Calculated properties

iridium (Ir) (space group Fm-3m), random substitution of iridium by tin, 5.8 per 100 lattice sites by r2SCAN on PBEsol geometries => rough share of the projected density of states at the Fermi level (on Ir) 99 %, rough share of the projected density of states at the Fermi level (on Sn) 1 %